Calculated properties

r²SCAN gives CoNi (space group Pmma) an enthalpy of formation of -0.02 eV atom⁻¹.